r2SCAN run on Fe2VAl intermetallic (space group #216) finished: max. atomic moment = 2.68 μB, μ_0M_s = 0.72 T, unsigned degree of spin polarisation at EF = 40 %